Computed values

Crystal	Space group	Theory	Average DOS within approximately ±0.2 eV of the Fermi level [states/eV per atom]
CaScZn4	F-43m	N12	0.514
Zr4MoPd	P4/mmm	r²SCAN+SOC	1.165